Calculated properties

compound & space group & functional & states at the Fermi level [per eV per atom] \\
\hline
ScMgZn3 & Cmcm & r2SCAN meta-GGA & 0.47 \\
La8CuGe5 & I-4 & r2SCAN meta-GGA & 0.68 \\
V6Ni16Si7 & Fm-3m & r2SCAN meta-GGA & 0.64 \\
Ti$_5$InGa$_4$ & P4/mmm & r2SCAN meta-GGA & 0.64 \\